Compound & Space group & System & Functional & Remark & Result \\
\hline
barium magnesium germanide (BaMg$_{2}$Ge$_{2}$) & I4/mmm & (100) facet, 9.2 Å slab & r2SCAN meta-GGA & - & mean nearest-neighbour (NN) spacing 2.803 Å; geometric slab thickness excluding atomic radii 7.049 Å; shortest interatomic distance d$_{min}$ 2.505 Å \\
cesium sodium vanadium oxide (Cs$_{2}$NaVO$_{4}$) & P2$_{1}$/m & (010) facet, 15.3 Å slab & r2SCAN meta-GGA & - & mean nearest-neighbour (NN) spacing 2.110 Å; geometric slab thickness excluding atomic radii 14.48 Å; shortest interatomic distance d$_{min}$ 1.689 Å \\
ordered ZnSn$_{0.5}$Si$_{0.5}$As$_{2}$ & I-4 & substitutional In impurity at the Zn site (site 1 of 2), 1 out of 8 & DFT (PBEsol) & - & computed largest energy gap near the Fermi level 0.322 eV; computed energy separation between the highest filled and lowest empty states 0.000 eV \\
rubidium lutetium fluoride (Rb$_{3}$LuF$_{6}$) & C2/m & - & DFT (PBEsol) & - & lowest q = 0 optical phonon frequency ν$_{opt}$ (minus sign if imaginary) 22.32 cm-1 \\
WHf$_{2}$Si$_{3}$C$_{6}$ & P3m1 & - & r2SCAN meta-GGA & - & a 3.259 Å; lattice parameter c 16.39 Å \\
indium gallium selenide (InGaSe$_{3}$) & P2$_{1}$/m & two-dimensional crystal, 2 ML & rVV10 & - & m$_{h}$* (harmonic average over directions) 0.412 m₀ \\
In$_{2}$B$_{2}$As$_{3}$Sb(010) surface & Cm & 9.3 Å slab & r2SCAN+SOC & - & E$_{vac}$ − E$_{VBM}$ 4.71 eV \\
Hf-Fe-Cu compound Hf$_{2}$FeCu & Fm-3m & (110) facet, 8.9 Å slab & PBEsol+DMFT & - & maximum long-time d-shell magnetic moment in the paramagnetic phase 0.293 μB; maximum equal-time d-shell moment 1.789 μB; QP mass enhancement 1.162 \\
Cu-Sn compound Cu$_{3}$Sn & P6$_{3}$/mmc & substitutional Ni impurity at the Sn site, 1 out of 6 & rMS-RPBEl & - & D(E) averaged from about 0.4 eV below to about 0.4 eV above E$_{F}$ 0.343 states/eV per atom \\
Sc$_{3}$As$_{2}$S(010) surface & Immm & 10.7 Å slab & HSE03 & doubtful: it includes the strain energy of another functional's geometry & γ$_{surf}$ 0.64 J m⁻² \\
indium selenide (In$_{3}$Se$_{2}$) & R-3m & (10-11) facet, 7.0 Å slab & DFT (PBEsol) & - & work function φ 4.44 eV \\
Al8NP7 & P-4m2 & neutral N vacancy, 64-atom cell & DD-RSH-CAM & - & computed largest energy gap near the Fermi level 1.416 eV; highest spin moment of any atom 0.013 μB \\
Ru-Ni compound Ru$_{5}$Ni & R32 & (10-10) facet, 6.6 Å slab & DFT (PBEsol) & - & work function φ 4.56 eV \\
Nb-Rh-Cu compound NbRh$_{2}$Cu & P4/mmm & substitutional Ni impurity at the Cu site, 1 out of 8 & HSE06 hybrid DFT & - & D(E) averaged from about 0.4 eV below to about 0.4 eV above E$_{F}$ 0.171 states/eV per atom \\
Mg-Hf-Ir compound MgHf$_{5}$Ir$_{6}$ & C2/m & substitutional Pt impurity at the Ir site (next to 6 Hf, 4 Ir and 2 Mg), 1 out of 12 & r2SCAN meta-GGA & - & a 8.359 Å; length of lattice vector b 13.13 Å; lattice parameter c 4.354 Å; average distance from the impurity site to the 12 nearest atoms 2.915 Å; change in cell volume per atom 0.128 % \\
SbTeBr & P3m1 & two-dimensional crystal, 5 ML & N12 & doubtful & work function φ 6.13 eV \\
Hf4NbS10 & C2/m & sheet, 1 layer & HSE06+D3(BJ) & doubtful & work function φ 5.47 eV \\
Ru-Pt-Ni compound Ru$_{3}$Pt$_{2}$Ni & Cm & (010) facet, 6.8 Å slab & DFT (PBEsol) & - & mean nearest-neighbour (NN) spacing 2.534 Å; geometric slab thickness excluding atomic radii 5.412 Å; shortest interatomic distance d$_{min}$ 2.429 Å \\
SnPb$_{4}$STe$_{4}$(010) surface & Cm & 9.1 Å slab & vdW-DF3-opt2 & doubtful: it includes the strain energy of another functional's geometry & γ$_{surf}$ 0.38 J m⁻² \\
MnAl (manganese aluminum) & Pm-3m & substitutional W impurity at the Al site, 25% W doping & WC & - & D(E) averaged from about 0.4 eV below to about 0.4 eV above E$_{F}$ 0.800 states/eV per atom; spin polarization near the Fermi level -77.48 %; total spin moment per cell 4.993 μB; highest spin moment of any atom 1.295 μB \\
Cd5S2Se3 & R3m & (11-20) surface, 6.3 Å film & vdW-DF3-opt2 & doubtful: it includes the strain energy of another functional's geometry & γ$_{surf}$ 0.47 J m⁻² \\
CaRu6P4 & P-6m2 & - & optB88-vdW & - & D(E) averaged from about 0.4 eV below to about 0.4 eV above E$_{F}$ 0.587 states/eV per atom \\
Co-Ni compound CoNi$_{4}$ & I4/m & (001) facet, 5.2 Å slab & EAM (force field) & - & γ$_{surf}$ 1.92 J m⁻² \\
Sc-Rh-Pd compound Sc$_{2}$RhPd & P4/mmm & - & HSE06 hybrid DFT & doubtful: it includes the strain energy of another functional's geometry & ΔH$_{f}$ -1.15 eV per atom \\